{"compound": "monolayer α-In2Se3-type Al2SSe2 whose planes run S, Al, Se, Al, Se from the bottom", "system": "initialized polar with the tetrahedrally coordinated metal underneath the octahedrally coordinated one, then relaxed", "method": "HSE06 on r2SCAN+rVV10 geometries", "remark": "not checked against measurements; another form is lower than the polar one", "out-of-plane 2D polarization (positive upward) [pC/m]": -17.95, "electrostatic potential step (vacuum above minus below) [V]": -2.027}